First-principles data

Calculations on In2GeTe (I-42d) with r²SCAN yield a volume per atom of 33 Å^3/atom.

With AK13, we obtain for InGa2Al3As6 (P3m1) (-1.6% [11-20] uniaxial strain) a directionally averaged hole effective mass (harmonic mean) of 0.376 m₀.

With MACE-MPA-0 (machine-learned potential), we obtain for YbAu3B2 (P6/mmm) (remark: doubtful: it relaxed to a cell whose proportions differ from the given one's by over 8%; without LO-TO splitting) a maximum zone-center phonon frequency (no LO-TO splitting) of 414 cm⁻¹.

Calculations on CdPbMg2O4 (Pmm2) with HSE yield a theoretical E_g^dir of 2.852 eV.